With r²SCAN, we obtain for an In atom (bonded to 5 O at 2.07 to 2.27 Å) in amorphous mixed oxide of indium, gallium and zinc in the atomic proportions 4:1:1 (sample 1, generated by quenching, no defect introduced) (remark: such values missed their lab check, which had only other elements; a learned potential made the glass) a ¹¹⁵In C_Q of 230 MHz and a η_Q of 0.59. Calculations on an In atom (bonded to 5 O; 3.93 Å from the defect) at an O vacancy (charge +2; the missing O was bonded to 1 In, 1 Ga and 2 Zn; nearest metals Ga at 2.2 Å, In at 2.4 Å, Zn at 2.7 Å, Zn at 2.9 Å and Ga at 3.3 Å) in amorphous InGaZnO4 (cooled at 270 K/ps) with r²SCAN (remark: such values missed their lab check, which had only other elements; a learned potential made the glass) yield a ¹¹⁵In C_Q of 218 MHz and a η_Q of 0.36. With r2SCAN with semicore states, we obtain for an In atom (bonded to 6 O at 2.17 to 2.34 Å) in amorphous indium gallium oxide with an atomic In:Ga ratio of 3:1 (sample 2, generated by quenching, no defect introduced) (remark: such values missed their lab check, which had only other elements; a learned potential made the glass) a ¹¹⁵In C_Q of -66 MHz. With r²SCAN, we obtain for an In atom (bonded to 5 O; 2.65 Å from the defect) at interstitial H (charge -1; as a hydroxyl; nearest metals In at 2.6 Å, In at 2.7 Å, In at 3.0 Å, In at 3.0 Å and In at 3.1 Å) in amorphous mixed oxide of indium, gallium and zinc in the atomic proportions 3:1:2 (remark: such values missed their lab check, which had only other elements; a learned potential made the glass; the structure isn't a minimum in HSE06; it may ionize in a larger cell; metals trap two of the electrons, and in HSE06 such forms are almost never as stable as charge +1; includes a lasting rearrangement of the glass) a ¹¹⁵In C_Q of 197 MHz and a η_Q of 0.40. With LAK on r2SCAN geometries, we obtain for an In atom (bonded to 6 O; 2.24 Å from the defect) at an O vacancy (charge +2; the missing O was bonded to 1 In and 2 Ga; nearest metals Ga at 1.7 Å, Ga at 1.9 Å, In at 2.2 Å, In at 3.2 Å and Ga at 3.5 Å) in amorphous In-Ga oxide (In:Ga = 1:2) (remark: such values missed their lab check, which had only other elements; a learned potential made the glass) a ¹¹⁵In C_Q of 132 MHz. Calculations on an In atom (neighbours O at 2.07, 2.08 and 2.10 Å; H at 1.71 Å; nearest metal In at 3.15 Å; 1.71 Å from the defect) at an O vacancy holding one H (charge +1; as H on metal; the missing O was bonded to 4 In; nearest metals In at 1.9 Å, In at 2.3 Å, In at 2.3 Å, In at 2.4 Å and In at 3.8 Å) in amorphous mixed oxide of indium, gallium and zinc in the atomic proportions 5:1:6 with LAK on r2SCAN geometries (remark: such values missed their lab check, which had only other elements; a learned potential made the glass) yield a ¹¹⁵In C_Q of -361 MHz and a η_Q of 0.81. Calculations on an In atom (bonded to 6 O; 3.87 Å from the defect) at an O vacancy holding one H (charge -1; as H on metal; the missing O was bonded to 3 In; nearest metals In at 1.8 Å, In at 1.9 Å, In at 2.2 Å, In at 3.5 Å and In at 3.5 Å) in amorphous In2O3 with r²SCAN (remark: such values missed their lab check, which had only other elements; a learned potential made the glass; it may ionize in a larger cell; metals trap two of the electrons, and in HSE06 such forms are almost never as stable as charge +1) yield a ¹¹⁵In C_Q of 320 MHz and a η_Q of 0.27. Calculations on an In atom (bonded to 6 O; 2.93 Å from the defect) at interstitial H (charge -1; as H on metal; nearest metals In at 1.8 Å, In at 2.5 Å, In at 2.9 Å, In at 3.2 Å and Zn at 3.3 Å) in amorphous mixed oxide of indium, gallium and zinc in the atomic proportions 2:1:3 with LAK on r2SCAN geometries (remark: such values missed their lab check, which had only other elements; a learned potential made the glass; usually not the lowest form at this charge) yield a ¹¹⁵In C_Q of -98 MHz. Calculations on an In atom (bonded to 5 O; 3.39 Å from the defect) at an O vacancy (charge 0; the missing O was bonded to 3 In; nearest metals In at 1.9 Å, In at 2.5 Å, In at 2.5 Å, In at 3.1 Å and In at 3.3 Å) in amorphous In-Zn oxide (In:Zn = 5:1) with LAK on r2SCAN geometries (remark: such values missed their lab check, which had only other elements; a learned potential made the glass; it may ionize in a larger cell) yield a ¹¹⁵In C_Q of -205 MHz. With LAK on r2SCAN geometries, we obtain for an In atom (bonded to 6 O at 2.09 to 2.45 Å) in amorphous mixed oxide of indium, gallium and zinc in the atomic proportions 2:1:1 (sample 4, generated by quenching, no defect introduced) (remark: such values missed their lab check, which had only other elements; a learned potential made the glass) a ¹¹⁵In C_Q of -160 MHz. Calculations on an In atom (bonded to 5 O; 3.73 Å from the defect) at interstitial H (charge -1; as H on metal; nearest metals Zn at 1.6 Å, In at 2.1 Å, In at 2.3 Å, Zn at 2.6 Å and Zn at 3.1 Å) in amorphous indium zinc oxide with an atomic In:Zn ratio of 1:1 with r²SCAN (remark: such values missed their lab check, which had only other elements; a learned potential made the glass; usually not the lowest form at this charge; includes a lasting rearrangement of the glass) yield a ¹¹⁵In C_Q of 219 MHz and a η_Q of 0.56. With HSE06 on r2SCAN geometries, we obtain for an In atom (bonded to 5 O; 3.68 Å from the defect) at an O vacancy (charge 0; the missing O was bonded to 1 In, 1 Ga and 1 Zn; nearest metals Ga at 1.6 Å, Zn at 1.6 Å, In at 2.0 Å, In at 3.5 Å and Ga at 3.6 Å) in amorphous In-Ga-Zn oxide (In:Ga:Zn = 2:1:2) (remark: such values missed their lab check, which had only other elements; a learned potential made the glass) a ¹¹⁵In C_Q of -173 MHz. Calculations on an In atom (neighbours O at 2.16, 2.17, 2.23, 2.25 and 2.34 Å; H at 1.84 Å; nearest metal Ga at 3.19 Å; 1.84 Å from the defect) at interstitial H (charge -1; as H on metal; nearest metals In at 1.8 Å, In at 1.9 Å, Ga at 2.7 Å, Ga at 3.2 Å and In at 3.4 Å) in amorphous mixed oxide of indium, gallium and zinc in the atomic proportions 2:2:1 with HSE06 on r2SCAN geometries (remark: such values missed their lab check, which had only other elements; a learned potential made the glass; usually not the lowest form at this charge; the sign means little, as η is near 1) yield a ¹¹⁵In C_Q of -186 MHz and a η_Q of 0.94. With r²SCAN, we obtain for an In atom (with a share of the trapped electrons; neighbours O at 2.17, 2.19, 2.22 and 2.28 Å; nearest metal In at 2.80 Å; 1.95 Å from the defect) at an O vacancy (charge 0; the missing O was bonded to 3 In; nearest metals In at 1.7 Å, In at 2.0 Å, In at 2.6 Å, Zn at 3.3 Å and In at 3.6 Å) in amorphous In-Ga-Zn oxide (In:Ga:Zn = 3:1:1) (remark: such values missed their lab check, which had only other elements; a learned potential made the glass; the sign means little, as η is near 1) a ¹¹⁵In C_Q of -122 MHz and a η_Q of 0.95. With r2SCAN with semicore states, we obtain for an In atom (bonded to 5 O at 2.08 to 2.22 Å) in amorphous mixed oxide of indium, gallium and zinc in the atomic proportions 1:4:1 (sample 2, generated by quenching, no defect introduced) (remark: such values missed their lab check, which had only other elements; a learned potential made the glass) a ¹¹⁵In C_Q of -222 MHz. Calculations on an In atom (bonded to 5 O; 3.52 Å from the defect) (the lower in coupling of 2 such) at an O vacancy holding two H (charge 0; as two H on metals; the missing O was bonded to 2 In, 1 Ga and 1 Zn; nearest metals Ga at 2.2 Å, Zn at 2.2 Å, In at 2.2 Å, In at 2.3 Å and In at 3.6 Å) in amorphous mixed oxide of indium, gallium and zinc in the atomic proportions 10:1:1 with HSE06 on r2SCAN geometries (remark: such values missed their lab check, which had only other elements; a learned potential made the glass) yield a ¹¹⁵In C_Q of 92 MHz.